First-principles data

clean, distorted cubic TaN(100) surface, O atom (bonded to C, and to Ta of the surface; one of 2 alike) of intact adsorbed CO2, at a coverage of 0.65/nm² | r2SCAN+rVV10 (remark: the thin slab distorts; the surface is metastable, as it has a lower form; a bond of the surface opens) | length of the O–C bond 1.37 Å | O–Ta(surf) bond length 1.97 Å | height h above the top non-H atom of the adsorbate-free slab 1.4 Å